{"compound": "aqueous Si-O scission with HF2⁻ as the etching species (Si(OH)2F-OSiH3 cluster for SiO2)", "system": "2 further explicit waters, etchant at 1 mol/L, associative path", "method": "ωB97M-V/SMD//B3LYP-D4", "remark": "this method missed its lab check; the change with temperature is unreliable; rough, as its top isn't a saddle", "ΔG‡ at 80 °C (maximum rise in G from the reactants or any prior minimum) [kJ mol⁻¹]": 39.2, "log10 k (Eyring, per bond, k in s⁻¹, 80 °C, 1 M etchant)": 7.1}
{"compound": "cleavage of the Zr–O bond by aqueous F⁻ in the Zr(OH)3-OZr(OH)3 cluster model of ZrO2", "system": "4 further explicit waters, etchant at 1 mol/L, a path on which the metal first binds the new group", "method": "ωB97M-V/SMD//B3LYP-D4", "remark": "this method missed its lab check; the change with temperature is unreliable; the metal has fewer neighbors than in many solids, so may react far more easily than its film; the metal may hold too few waters; ωB97M-V's barriers on metals are below measured ones; forms with a further bridge, which can be much lower, were left out", "ΔG‡ at 80 °C (maximum rise in G from the reactants or any prior minimum) [kJ mol⁻¹]": 53.2, "log10 k (Eyring, per bond, k in s⁻¹, 80 °C, 1 M etchant)": 5.0}